Formula	Case	Theory	Calculated direct band gap [eV]	Total energy per atom referenced to zero strain [meV/atom]	τ [GPa]
orthorhombic lanthanum orthotantalate	+0.75% shear, axes [001] and [100]	HSE	5.098	0.250	0.789